DFT results

When AuBiSb2 (space group C2/m, #12) is calculated with r2SCAN+rVV10, the worst-axis resistivity scaling figure of merit ρ_0 × λ is 15.1 ×10⁻¹⁶ Ω m². When MgW2Rh9 (space group P4/mmm) is calculated with DFT (r2SCAN), the formation energy is -0.3 eV/atom. When FrCuCrTe3 (space group P2_1/m, #11) is calculated with r2SCAN+rVV10, the magnetization M is 0.4 μB per atom. We ran DFT (r2SCAN) on Cu4ZnGe (space group Cmcm, #63) and found that its principal EFG component V_zz at the Zn site is -5.28 ×10²¹ V/m², its η_Q(Zn) is 0.82, its absolute value of eQV_zz/h at the zinc nucleus is 15.6 MHz, its highest nuclear quadrupole resonance frequency of zinc is 4.24 MHz, its principal EFG component V_zz at the Ge site is 6.28 ×10²¹ V/m² and its η_Q(Ge) is 0.58. We ran DFT (r2SCAN) on Sr4CaTa3O12 (space group Im-3m, #229) and found that its color coordinate L* is 33, its CIE a* is 3, its b* is -8 and its chroma in the CIE L*a*b* colour space is 9. When Mg2CoWO6 (space group P21/c) is calculated with r2SCAN+U, the E_hull is 72 meV/atom and the D_calc is 6.23 g/cm3. When YRuPd2B (space group P4/mmm, #123) is calculated with DFT (r2SCAN), the absolute value of eQV_zz/h at the boron nucleus is 0.446 MHz and the highest nuclear quadrupole resonance frequency of boron is 0.223 MHz. When 99Ru Mössbauer spectroscopy of RuIrGa2 (space group P4/mmm, #123) is calculated with DFT (r2SCAN), the isomer shift at Ru nuclei with respect to a metallic Ru absorber is -0.61 mm/s, the electric quadrupole interaction parameter eQV_zz for ruthenium is 0.19 mm/s, the principal EFG component V_zz at the Ru site is 2.40 ×10²¹ V/m² and the η_Q(Ru) is 0.00. We ran DFT (r2SCAN) on Fe2Pt9Ga (space group P4/mmm, #123) and found that its n(Ga 4p) per atom summed over filled states is 2.2 and its normalized first moment of the occupied Ga 4p projected density of states about E_F is -5.02 eV. We ran hybrid DFT (HSE06) on C38H34Br2P2Pd (space group P-1, #2) and found that its calculated minimum vertical gap between the valence and conduction bands is 3.42 eV and its calculated band gap including spin-orbit coupling is 3.31 eV. We ran r2SCAN shifted to the HSE06 gap on CaHf(SO4)3 (space group R3c, #161) and found that its n_∞ is 1.56, its electronic dielectric constant is 2.42, its refractive index n (λ = 589 nm) is 1.57, its zero-frequency electronic birefringence Δn(0) is 0.001, its birefringence Δn at 589 nm is 0.001 and its Abbe value is 60. We ran DFT (r2SCAN) on ScRhCuZn (space group F-43m, #216) and found that its unscreened intraband plasma energy is 5.77 eV, its lowest plasmon energy is 13.37 eV, its quasi-static Q_LSPR (−ε_1/ε_2) at 633 nm is 0.24, its total solar absorptance of an opaque surface is 37 %, its visible light transmittance of a 10 nm film is 39 % and its mean imaginary part of the interband dielectric function from 800 to 2500 nm is 34.